Calculated properties

PBEsol run on Ta3Nb2W5 in P2/m, (110) surface, 9.5 Å film finished: surface energy = 3.5 J/m²
WC run on Mg2Zn3Se4Te in R3m, (11-20) surface, 8.2 Å film (remark: doubtful: it includes the strain energy of another functional's geometry) finished: surface energy = 0.4 J/m²